Computed values

crystal	case	functional	remark	number of unpaired spins in charge state +1	number of unpaired spins in charge state 0	number of unpaired spins in charge state -2	Co local moment for q = +1 (PAW sphere) [μB]	Co local moment for q = 0 (PAW sphere) [μB]	Co local moment for q = -2 (PAW sphere) [μB]
ZnTe	Co at an interstitial site (Co_i)	r2SCAN+rVV10	a lower state may be missing	2	1	1	1.89	1.18	0.90